Computed values

The (110) surface plane of TiO2(B) (space group #12) (7.1 Å thin film) was studied in PET-OMat-S+D3(BJ) (machine-learned potential), where its surface energy per unit area equals 0.82 J m⁻². As measured, TiO2 (rutile, P42/mnm) has a mean surface energy of 2.2 J/m² (calorimetry).